Calculated properties

Task: estimate the PBEsol result for the (10-10) face of RhZn2Al6 (space group P-62m, no. 189) (thickness t = 6.1 Å).
Answer: surface energy 1.09 J/m2